DFT results

With DFT (r2SCAN), we obtain for GaCuY$_2$ (space group P4/mmm) an imaginary dielectric function ε$_2$ (interband only) at 0.5 eV of 20, an imaginary dielectric function ε$_2$ (interband only) at 0.75 eV of 13, an imaginary dielectric function ε$_2$ (interband only) at 1 eV of 9.0, an imaginary dielectric function ε$_2$ (interband only) at 1.25 eV of 14, an imaginary dielectric function ε$_2$ (interband only) at 1.5 eV of 22 and an imaginary dielectric function ε$_2$ (interband only) at 2 eV of 16.
Calculations on BiYCa (space group I4/mmm) with r2SCAN+rVV10 yield an imaginary dielectric function ε$_2$ (interband only) at 3 eV of 13 and an imaginary dielectric function ε$_2$ (interband only) at 5 eV of 9.0.
Calculations on ordered Ta$_{0.8}$Nb$_{0.2}$ (space group I4/m) with DFT (r2SCAN) yield an imaginary dielectric function ε$_2$ (interband only) at 3 eV of 16 and an imaginary dielectric function ε$_2$ (interband only) at 5 eV of 17.
Calculations on Ba2AgAl7 (space group P-4m2) with DFT (r2SCAN) yield an imaginary dielectric function ε$_2$ (interband only) at 0.5 eV of 45, an imaginary dielectric function ε$_2$ (interband only) at 0.75 eV of 33, an imaginary dielectric function ε$_2$ (interband only) at 1 eV of 28, an imaginary dielectric function ε$_2$ (interband only) at 1.25 eV of 22, an imaginary dielectric function ε$_2$ (interband only) at 1.5 eV of 21 and an imaginary dielectric function ε$_2$ (interband only) at 2 eV of 29.
With DFT (r2SCAN), we obtain for Ga$_3$Zn$_3$Pd$_2$Ir (space group P$\bar{6}$2m) an imaginary dielectric function ε$_2$ (interband only) at 3 eV of 11 and an imaginary dielectric function ε$_2$ (interband only) at 5 eV of 8.4.
Calculations on Pt$_2$IrRh$_5$ (space group I4/mmm) with DFT (r2SCAN) yield an imaginary dielectric function ε$_2$ (interband only) at 0.5 eV of 244, an imaginary dielectric function ε$_2$ (interband only) at 0.75 eV of 102, an imaginary dielectric function ε$_2$ (interband only) at 1 eV of 66, an imaginary dielectric function ε$_2$ (interband only) at 1.25 eV of 50, an imaginary dielectric function ε$_2$ (interband only) at 1.5 eV of 42 and an imaginary dielectric function ε$_2$ (interband only) at 2 eV of 29.
With DFT (r2SCAN), we obtain for AgSeF$_6$ (space group P312) an imaginary dielectric function ε$_2$ (interband only) at 0.5 eV of 0.00, an imaginary dielectric function ε$_2$ (interband only) at 0.75 eV of 0.10, an imaginary dielectric function ε$_2$ (interband only) at 1 eV of 4.5, an imaginary dielectric function ε$_2$ (interband only) at 1.25 eV of 4.6, an imaginary dielectric function ε$_2$ (interband only) at 1.5 eV of 2.5 and an imaginary dielectric function ε$_2$ (interband only) at 2 eV of 0.61.
Calculations on AlPtPdSc (space group F$\bar{4}$3m) with DFT (r2SCAN) yield an imaginary dielectric function ε$_2$ (interband only) at 0.5 eV of 59, an imaginary dielectric function ε$_2$ (interband only) at 0.75 eV of 53, an imaginary dielectric function ε$_2$ (interband only) at 1 eV of 26, an imaginary dielectric function ε$_2$ (interband only) at 1.25 eV of 22, an imaginary dielectric function ε$_2$ (interband only) at 1.5 eV of 13 and an imaginary dielectric function ε$_2$ (interband only) at 2 eV of 5.4.
With DFT (r2SCAN), we obtain for LaSc2P3 (space group P-3m1) an imaginary dielectric function ε$_2$ (interband only) at 0.5 eV of 1.1, an imaginary dielectric function ε$_2$ (interband only) at 0.75 eV of 4.4, an imaginary dielectric function ε$_2$ (interband only) at 1 eV of 11, an imaginary dielectric function ε$_2$ (interband only) at 1.25 eV of 14, an imaginary dielectric function ε$_2$ (interband only) at 1.5 eV of 13 and an imaginary dielectric function ε$_2$ (interband only) at 2 eV of 11.
Calculations on La2PdZn4Ga3 (space group P-4m2) with DFT (r2SCAN) yield an imaginary dielectric function ε$_2$ (interband only) at 0.5 eV of 75, an imaginary dielectric function ε$_2$ (interband only) at 0.75 eV of 45, an imaginary dielectric function ε$_2$ (interband only) at 1 eV of 31, an imaginary dielectric function ε$_2$ (interband only) at 1.25 eV of 29, an imaginary dielectric function ε$_2$ (interband only) at 1.5 eV of 26 and an imaginary dielectric function ε$_2$ (interband only) at 2 eV of 21.
Calculations on Al$_2$Cu$_3$NiZr$_2$ (space group P3m1) with DFT (r2SCAN) yield an imaginary dielectric function ε$_2$ (interband only) at 3 eV of 17 and an imaginary dielectric function ε$_2$ (interband only) at 5 eV of 10.
With DFT (r2SCAN), we obtain for ZnPt$_6$Ba$_2$B (space group R$\bar{3}$m) an imaginary dielectric function ε$_2$ (interband only) at 0.5 eV of 28, an imaginary dielectric function ε$_2$ (interband only) at 0.75 eV of 20, an imaginary dielectric function ε$_2$ (interband only) at 1 eV of 24, an imaginary dielectric function ε$_2$ (interband only) at 1.25 eV of 27, an imaginary dielectric function ε$_2$ (interband only) at 1.5 eV of 26 and an imaginary dielectric function ε$_2$ (interband only) at 2 eV of 19.
Calculations on SnIn$_2$ZnBa (space group Imm2) with DFT (r2SCAN) yield an imaginary dielectric function ε$_2$ (interband only) at 0.5 eV of 83, an imaginary dielectric function ε$_2$ (interband only) at 0.75 eV of 41, an imaginary dielectric function ε$_2$ (interband only) at 1 eV of 28, an imaginary dielectric function ε$_2$ (interband only) at 1.25 eV of 25, an imaginary dielectric function ε$_2$ (interband only) at 1.5 eV of 28 and an imaginary dielectric function ε$_2$ (interband only) at 2 eV of 23.
With r2SCAN+rVV10, we obtain for TaCo$_2$Te$_6$ (space group C2/m) an imaginary dielectric function ε$_2$ (interband only) at 0.5 eV of 14, an imaginary dielectric function ε$_2$ (interband only) at 0.75 eV of 23, an imaginary dielectric function ε$_2$ (interband only) at 1 eV of 22, an imaginary dielectric function ε$_2$ (interband only) at 1.25 eV of 20, an imaginary dielectric function ε$_2$ (interband only) at 1.5 eV of 22 and an imaginary dielectric function ε$_2$ (interband only) at 2 eV of 17.
Calculations on AuPt$_8$ (space group Immm) with DFT (r2SCAN) yield an imaginary dielectric function ε$_2$ (interband only) at 0.5 eV of 120, an imaginary dielectric function ε$_2$ (interband only) at 0.75 eV of 69, an imaginary dielectric function ε$_2$ (interband only) at 1 eV of 49, an imaginary dielectric function ε$_2$ (interband only) at 1.25 eV of 37, an imaginary dielectric function ε$_2$ (interband only) at 1.5 eV of 29 and an imaginary dielectric function ε$_2$ (interband only) at 2 eV of 19.
With DFT (r2SCAN), we obtain for PdAg2Zn6 (space group P-62m) an imaginary dielectric function ε$_2$ (interband only) at 0.5 eV of 81, an imaginary dielectric function ε$_2$ (interband only) at 0.75 eV of 49, an imaginary dielectric function ε$_2$ (interband only) at 1 eV of 22, an imaginary dielectric function ε$_2$ (interband only) at 1.25 eV of 18, an imaginary dielectric function ε$_2$ (interband only) at 1.5 eV of 14 and an imaginary dielectric function ε$_2$ (interband only) at 2 eV of 12.
Calculations on Ga$_5$Au$_7$Y (space group Imm2) with DFT (r2SCAN) yield an imaginary dielectric function ε$_2$ (interband only) at 3 eV of 10 and an imaginary dielectric function ε$_2$ (interband only) at 5 eV of 5.6.
With DFT (r2SCAN), we obtain for Ga$_3$Pt$_2$Ba (space group Cmcm) an imaginary dielectric function ε$_2$ (interband only) at 0.5 eV of 51, an imaginary dielectric function ε$_2$ (interband only) at 0.75 eV of 53, an imaginary dielectric function ε$_2$ (interband only) at 1 eV of 40, an imaginary dielectric function ε$_2$ (interband only) at 1.25 eV of 24, an imaginary dielectric function ε$_2$ (interband only) at 1.5 eV of 21 and an imaginary dielectric function ε$_2$ (interband only) at 2 eV of 16.
With DFT (r2SCAN), we obtain for Pt$_9$RhLa$_2$ (space group Cmmm) an imaginary dielectric function ε$_2$ (interband only) at 0.5 eV of 84, an imaginary dielectric function ε$_2$ (interband only) at 0.75 eV of 52, an imaginary dielectric function ε$_2$ (interband only) at 1 eV of 47, an imaginary dielectric function ε$_2$ (interband only) at 1.25 eV of 42, an imaginary dielectric function ε$_2$ (interband only) at 1.5 eV of 32 and an imaginary dielectric function ε$_2$ (interband only) at 2 eV of 25.
With DFT (r2SCAN), we obtain for Y4Ni2SnGe4 (space group C2/m) an imaginary dielectric function ε$_2$ (interband only) at 0.5 eV of 57, an imaginary dielectric function ε$_2$ (interband only) at 0.75 eV of 36, an imaginary dielectric function ε$_2$ (interband only) at 1 eV of 34, an imaginary dielectric function ε$_2$ (interband only) at 1.25 eV of 30, an imaginary dielectric function ε$_2$ (interband only) at 1.5 eV of 25 and an imaginary dielectric function ε$_2$ (interband only) at 2 eV of 20.
With DFT (r2SCAN), we obtain for Ni3RhGa4 (space group R3) an imaginary dielectric function ε$_2$ (interband only) at 3 eV of 13 and an imaginary dielectric function ε$_2$ (interband only) at 5 eV of 11.
With DFT (r2SCAN), we obtain for RhLaGeSi$_2$ (space group I4mm) an imaginary dielectric function ε$_2$ (interband only) at 3 eV of 17 and an imaginary dielectric function ε$_2$ (interband only) at 5 eV of 9.7.
Calculations on Ba3Y3ScTe8 (space group R-3m) with r2SCAN+rVV10 yield an imaginary dielectric function ε$_2$ (interband only) at 0.5 eV of 5.6, an imaginary dielectric function ε$_2$ (interband only) at 0.75 eV of 2.4, an imaginary dielectric function ε$_2$ (interband only) at 1 eV of 0.68, an imaginary dielectric function ε$_2$ (interband only) at 1.25 eV of 0.62, an imaginary dielectric function ε$_2$ (interband only) at 1.5 eV of 0.70 and an imaginary dielectric function ε$_2$ (interband only) at 2 eV of 0.82.
With DFT (r2SCAN), we obtain for ZnIrNi$_2$B (space group P4/mmm) an imaginary dielectric function ε$_2$ (interband only) at 0.5 eV of 50, an imaginary dielectric function ε$_2$ (interband only) at 0.75 eV of 48, an imaginary dielectric function ε$_2$ (interband only) at 1 eV of 50, an imaginary dielectric function ε$_2$ (interband only) at 1.25 eV of 39, an imaginary dielectric function ε$_2$ (interband only) at 1.5 eV of 38 and an imaginary dielectric function ε$_2$ (interband only) at 2 eV of 21.
Calculations on Zn$_6$RhMgSr$_2$ (space group R$\bar{3}$m) with DFT (r2SCAN) yield an imaginary dielectric function ε$_2$ (interband only) at 3 eV of 7.5 and an imaginary dielectric function ε$_2$ (interband only) at 5 eV of 4.0.
Calculations on BaNi2Sb2 (space group I4/mmm) with DFT (r2SCAN) yield an imaginary dielectric function ε$_2$ (interband only) at 3 eV of 7.7 and an imaginary dielectric function ε$_2$ (interband only) at 5 eV of 7.0.
With DFT (r2SCAN), we obtain for RhAl6 (space group Cmcm) an imaginary dielectric function ε$_2$ (interband only) at 3 eV of 18 and an imaginary dielectric function ε$_2$ (interband only) at 5 eV of 7.4.
With DFT (r2SCAN), we obtain for Pt$_2$Pd$_3$Ca$_8$ (space group Cmmm) an imaginary dielectric function ε$_2$ (interband only) at 0.5 eV of 29, an imaginary dielectric function ε$_2$ (interband only) at 0.75 eV of 34, an imaginary dielectric function ε$_2$ (interband only) at 1 eV of 35, an imaginary dielectric function ε$_2$ (interband only) at 1.25 eV of 35, an imaginary dielectric function ε$_2$ (interband only) at 1.5 eV of 27 and an imaginary dielectric function ε$_2$ (interband only) at 2 eV of 12.
With DFT (r2SCAN), we obtain for Ga$_2$Au$_4$Zr (space group R$\bar{3}$m) an imaginary dielectric function ε$_2$ (interband only) at 3 eV of 11 and an imaginary dielectric function ε$_2$ (interband only) at 5 eV of 7.1.
Calculations on In$_2$Pt$_3$As (space group Cmcm) with DFT (r2SCAN) yield an imaginary dielectric function ε$_2$ (interband only) at 3 eV of 10 and an imaginary dielectric function ε$_2$ (interband only) at 5 eV of 7.6.
Calculations on ordered Ga$_{0.25}$Al$_{0.75}$ (space group Pmmm) with DFT (r2SCAN) yield an imaginary dielectric function ε$_2$ (interband only) at 3 eV of 6.1 and an imaginary dielectric function ε$_2$ (interband only) at 5 eV of 1.2.
With DFT (r2SCAN), we obtain for AlCo$_8$ (space group I4/mmm) an imaginary dielectric function ε$_2$ (interband only) at 3 eV of 14 and an imaginary dielectric function ε$_2$ (interband only) at 5 eV of 4.9.